Calculated properties

beta-Y5Mg24, (110) face
functional: DFT (r2SCAN)
work function: 3.5 eV

Th2Ge [I4/mcm], (101) face
functional: DFT (r2SCAN)
work function: 3.0 eV

A15 V3Sb [Pm-3n], (221) face
functional: DFT (r2SCAN)
work function: 4.1 eV

NdMgNi4H4 [Pmn21], (110) face
functional: DFT (r2SCAN)
work function: 3.9 eV

Mn5Fe2 [C2/c], (201) surface
functional: DFT (r2SCAN)
work function: 4.6 eV

rocksalt lanthanum monoantimonide [Fm-3m], (100) face
functional: r2SCAN+rVV10
work function: 3.9 eV

CuHf6N4 [P-3m1], (01-14) face
functional: DFT (r2SCAN)
work function: 3.2 eV

La3Sn [Pm-3m], (211) face
functional: DFT (r2SCAN)
work function: 2.9 eV

Ni5Ge3 [C2/c], (101) surface, no spin
functional: DFT (r2SCAN)
work function: 4.9 eV

Tb2MgGe2 [P4/mbm], (301) face
functional: DFT (r2SCAN)
work function: 3.6 eV

La5Si3 [P63/mcm], (10-12) face
functional: r2SCAN+rVV10
work function: 3.0 eV

ThHfN2 [R-3m], (10-17) face
functional: DFT (r2SCAN)
work function: 2.4 eV

MnCo8 [I4/mmm], (301) face
functional: DFT (r2SCAN)
work function: 4.9 eV

MoPt2 [Immm], (001) surface
functional: DFT (r2SCAN)
work function: 5.5 eV

Zr6ON2 [Pnnm], (001) surface
functional: DFT (r2SCAN)
work function: 3.0 eV

B2 ScPd, (110) face
functional: r2SCAN+rVV10
work function: 3.7 eV